{"compound": "orthorhombic YRh2Bi2", "space_group": "Pmmn, #59", "method": "MS1", "DOS near E_F (about ±0.4 eV) [states/eV per atom]": 0.562}
{"compound": "monoclinic RhPt5Zn6", "space_group": "P2/m, #10", "system": "neutral Zn vacancy (V_Zn) (next to 6 Pt, 2 Rh and 4 Zn), 24-site supercell", "method": "TM", "DOS near E_F (about ±0.4 eV) [states/eV per atom]": 0.344}
{"compound": "tetragonal MgSc2Zn", "space_group": "P4mm, #99", "system": "Zn-site Ga (Ga_Zn), 1 out of 8", "method": "r2SCAN", "DOS near E_F (about ±0.4 eV) [states/eV per atom]": 0.871}
{"compound": "orthorhombic La3Ga3Al8", "space_group": "Immm, #71", "system": "Ga-site Zn (Zn_Ga) (12-fold site), 1 out of 9", "method": "SG4", "DOS near E_F (about ±0.4 eV) [states/eV per atom]": 0.345}
{"compound": "V4MoPt5", "space_group": "P4/mmm", "method": "HSE06", "DOS near E_F (about ±0.4 eV) [states/eV per atom]": 0.479}
{"compound": "triclinic Mg5Pt4Zn4", "space_group": "P-1, #2", "method": "HSE06", "DOS near E_F (about ±0.4 eV) [states/eV per atom]": 0.229}
{"compound": "cubic NbO (niobium(II) oxide)", "space_group": "Pm-3m, #221", "method": "LDA", "DOS near E_F (about ±0.4 eV) [states/eV per atom]": 0.390}
{"compound": "monoclinic VWBC", "space_group": "Pm, #6", "method": "r2SCAN", "DOS near E_F (about ±0.4 eV) [states/eV per atom]": 0.467}
{"compound": "triclinic PdFe2Cu2Ni2", "space_group": "P-1, #2", "method": "HSE06", "DOS near E_F (about ±0.4 eV) [states/eV per atom]": 0.296, "spin polarisation near the Fermi level [%]": -28.32, "maximum site-projected spin moment [Bohr magnetons]": 3.350}
{"compound": "rhombohedral NbW3Pt2Al6", "space_group": "R3m, #160", "method": "r2SCAN", "DOS near E_F (about ±0.4 eV) [states/eV per atom]": 0.340, "Voigt–Reuss–Hill shear modulus [GPa]": 128.6, "Young's modulus (Voigt–Reuss–Hill average) [GPa]": 318.8, "mixing energy relative to W2PtAl3 and Nb2PtAl3 in the R-3m structure [meV atom⁻¹]": -17.71, "polycrystalline Poisson's ratio ν (Hill average)": 0.240, "longitudinal sound speed in the polycrystalline material [km s⁻¹]": 5.809}
{"compound": "cubic TaNiSi", "space_group": "F-43m, #216", "method": "SCAN", "DOS near E_F (about ±0.4 eV) [states/eV per atom]": 0.698}
{"compound": "Pd8AuSn6", "space_group": "R-3", "system": "Pt substituting for Pd (12-fold site), 1 in 16", "method": "MS1", "DOS near E_F (about ±0.4 eV) [states/eV per atom]": 0.382}
{"compound": "hexagonal IrGa2", "space_group": "P-62m, #189", "method": "LDA", "DOS near E_F (about ±0.4 eV) [states/eV per atom]": 0.327}
{"compound": "orthorhombic IrCuAl2", "space_group": "Cmme, #67", "system": "Al-site Cd (Cd_Al) (12-fold site), 1 out of 24", "method": "PBEsol", "DOS near E_F (about ±0.4 eV) [states/eV per atom]": 0.065}
{"compound": "hexagonal Ta3ZnC2", "space_group": "P63/mmc, #194", "system": "Ta-site Zr (Zr_Ta) (6-fold site), 1 out of 24", "method": "rMS-RPBEl", "DOS near E_F (about ±0.4 eV) [states/eV per atom]": 0.379}
{"compound": "Ta3Cr8Ga", "space_group": "P3m1", "system": "neutral Ta vacancy (next to 12 Cr, 3 Ga and 1 Ta), 36-atom cell", "method": "optB88-vdW", "DOS near E_F (about ±0.4 eV) [states/eV per atom]": 0.993}
{"compound": "orthorhombic Sc4CS3", "space_group": "Cmmm, #65", "method": "SG4", "DOS near E_F (about ±0.4 eV) [states/eV per atom]": 0.313}
{"compound": "hexagonal Mg15Sb", "space_group": "P-6m2, #187", "system": "neutral antisite Sb on the Mg sublattice (Sb_Mg) (site 2 of 5), 48-site supercell", "method": "r2SCAN+rVV10", "DOS near E_F (about ±0.4 eV) [states/eV per atom]": 0.393}
{"compound": "orthorhombic SnPtS2Te2", "space_group": "Imm2, #44", "system": "Te-site Bi (Bi_Te) (next to 2 Pt and 1 Sn), 1 out of 8", "method": "BEEF-vdW", "DOS near E_F (about ±0.4 eV) [states/eV per atom]": 0.271}
{"compound": "Nb2ZnAl3", "space_group": "P63/mmc", "method": "LDA", "DOS near E_F (about ±0.4 eV) [states/eV per atom]": 0.396}
{"compound": "Zr2CoGe2", "space_group": "C2/m", "system": "Hf substituting for Zr (15-fold site), 12.5% Hf", "method": "r2SCAN+rVV10", "DOS near E_F (about ±0.4 eV) [states/eV per atom]": 0.622}
{"compound": "Mg2IrAl3", "space_group": "P63/mmc", "method": "r2SCAN+D3(BJ)-ATM", "DOS near E_F (about ±0.4 eV) [states/eV per atom]": 0.371}
{"compound": "monoclinic CaY2HfAs4", "space_group": "P2/m, #10", "system": "neutral Y vacancy (V_Y) (site 1 of 2), 32-site supercell", "method": "AM05", "DOS near E_F (about ±0.4 eV) [states/eV per atom]": 0.308}
{"compound": "tetragonal Ti3Nb2CN4", "space_group": "I4mm, #107", "method": "SOGGA", "DOS near E_F (about ±0.4 eV) [states/eV per atom]": 0.398}
{"compound": "Y3O", "space_group": "P6322", "system": "neutral O interstitial, 24-atom cell", "method": "HISS", "DOS near E_F (about ±0.4 eV) [states/eV per atom]": 0.838}
{"compound": "CoAg", "space_group": "R-3m", "method": "HSE06", "remark": "doubtful: the cells may be in different spin or electronic states, so their differences needn't come from the stated change", "DOS near E_F (about ±0.4 eV) [states/eV per atom]": 0.479, "spin polarisation near the Fermi level [%]": -52.15}
{"compound": "Zr3Ta4C7", "space_group": "P1", "system": "neutral Ta vacancy (site 3 of 4), 42-atom cell", "method": "PBEsol", "DOS near E_F (about ±0.4 eV) [states/eV per atom]": 0.259}
{"compound": "TiO", "space_group": "P-62m", "system": "Co substituting for Ti (6-fold site), 1 in 18", "method": "r2SCAN+rVV10", "DOS near E_F (about ±0.4 eV) [states/eV per atom]": 0.213, "spin polarisation near the Fermi level [%]": -3.60, "total spin moment per cell [Bohr magnetons]": 1.898, "maximum site-projected spin moment [Bohr magnetons]": 1.684}
{"compound": "monoclinic TaWMo2N4", "space_group": "C2, #5", "method": "SOGGA", "DOS near E_F (about ±0.4 eV) [states/eV per atom]": 0.512}
{"compound": "hexagonal Zr5Sn3", "space_group": "P63/mcm, #193", "system": "Sn-site Sb (Sb_Sn), 1 out of 12", "method": "LDA", "DOS near E_F (about ±0.4 eV) [states/eV per atom]": 0.684}
{"compound": "tetragonal Nb3Si2", "space_group": "P4/mbm, #127", "system": "Si-site Ge (Ge_Si), 1 out of 12", "method": "HSE06", "DOS near E_F (about ±0.4 eV) [states/eV per atom]": 0.440}
{"compound": "CaZnGa3", "space_group": "I-4m2", "system": "neutral Ga vacancy (5-fold site), 25-atom cell", "method": "BEEF-vdW", "DOS near E_F (about ±0.4 eV) [states/eV per atom]": 0.321}